DFT results

compound, space group, method, average of the 10 shortest interatomic distances from the Se site [Å]
Rb2H2Se, C2/c, r²SCAN, 3.503